PBEsol+D3 predicts that beta-BeO (biaxially strained by +1% in the (001) plane) has a strain energy per atom of 1.549 meV/atom and a mean in-plane stress σ∥ (positive = tensile) of 3.284 GPa.
PET-MAD-S 1.6 (machine-learned potential) gives Cs2NaInI6 in P4/mmm, tetragonal (pressurized to 0.5 GPa) a cell volume per atom of 43.1 Å3/atom.
DFT (LDA) gives MgCd2Zn3Se6 in P31m a unit-cell parameter a of 7.021 Å, a length of lattice vector c of 6.728 Å, a mass density of 5.314 g/cm^3, a nearest-neighbor distance averaged over all atoms of 2.455 Å, a shortest Cd–X distance (X in the first shell) of 2.567 Å and a longest center-to-vertex distance in the Cd coordination polyhedron of 2.595 Å.
MACE-MPA-0 (machine-learned potential) gives Au6GaAlF12 in R-3m, rhombohedral (pressurized to 5 GPa) a cell volume per atom of 13.8 Å3/atom.